With HISS, we obtain for Au2Br3Cl (Pm) (at 4 GPa) (remark: doubtful: the run may have ended in a false, metastable or unconverged electronic or spin state) a density of states within about 0.2 eV of the Fermi level of 0.506 states/eV per atom. Calculations on CaBaSe2 (P63/mmc) with SCAN+rVV10 yield a calculated smallest direct gap of 2.799 eV. Calculations on SnZnSc2O6 (R3) (+1% strain applied along the [0001] axis) with DFT (PBEsol) yield a static dielectric constant of 18.4. With DFT (PBEsol), we obtain for La5Te (P4/mmm) a resistivity times mean free path, ρλ (in the basal plane) of 13.96 10⁻¹⁶ Ω m², a resistivity times mean free path, ρλ (along c) of 13.94 10⁻¹⁶ Ω m², a Poisson's ratio (Hill average) of 0.295, a longitudinal speed of sound in a polycrystal of 2.886 km/s, a transverse speed of sound in a polycrystal of 1.556 km/s and an elastic Debye temperature of 160.7 K. Calculations on Ru3Ta2Hf (P4/mmm) with r2SCAN meta-GGA yield a density of 14.53 g/cm³, a mean distance to the nearest neighbour of 2.744 Å, a lattice constant a of 3.200 Å, a lattice constant c of 9.416 Å and a mean distance from the Ta site to its 8 nearest neighbours of 2.736 Å. With DFT (PBEsol), we obtain for InTi2N (R3m) a resistivity from phonons at 300 K (in the basal plane) of 25.61 μΩ cm, a resistivity from phonons at 300 K (along c) of 70.72 μΩ cm, an electron-phonon coupling constant λ of 0.390 and an electrons' mean free path at 300 K of 6.066 nm. Calculations on GaInN2 (R-3m) (at 1.5 GPa) with DFT (PBEsol) yield a volume of 10.9 Å³ per atom. Calculations on TiCdSeO6 (P312) with LDA+U yield a volume of 11.1 Å³ per atom.